Computed values

Formula; System; Functional; Interatomic distance d_Si–N from the defect Si, averaged over 4 adjacent N atoms [Å]
wurtzite aluminum nitride; pair made of a substitutional Zr impurity at the Al site and a substitutional Si impurity at the Al site (Zr_Al–Si_Al), q = +1, point group C1; RPBE at r²SCAN's lattice; 1.769